Compound	Symmetry	Theory	Result
Ga3O4	P2/m	r²SCAN	net magnetization 0.00 μB/atom
HO2PY2	#63	Meep, on r2SCAN+D4 with the gap of HSE06	polarization extinction ratio (PER) of the wire grid at 193 nm 38.4 dB; WGP transmission T (λ = 193 nm) 27 %
SeSiTe	#14	optB86b-vdW	formation energy -0.18 eV/atom
AsCa2F3	#17	r²SCAN	bulk elastic modulus 66 GPa
Ni2Rh3O8 (nickel rhodium oxide)	#166	r2SCAN+U	formation energy -0.93 eV/atom
anatase-type tin dioxide	-	r²SCAN	net magnetization 0.00 μB/atom
wurtzite-derived N4WZn3	-	Boltzmann equation in r2SCAN	proportion of κL due to wave-like phonon tunnelling at 300 K (Boltzmann equation, r2SCAN) 0.48 %; lattice thermal conductivity anisotropy ratio κ_max/κ_min at 300 K (BTE, r2SCAN) 1.25; r2SCAN phonon thermal conductivity κph in the direction of poorest heat conduction at 300 K 33.2 W/(m K); r2SCAN BTE mode-averaged phonon linewidth normalized by frequency at 300 K 0.57 %; mean κ_lat at T = 300 K obtained by solving the phonon Boltzmann equation with r2SCAN force constants 37.12 W/(m K)
CaCu2Si2 (calcium copper silicide)	#139	r2SCAN+rVV10	G 62 GPa; Young's modulus E 155 GPa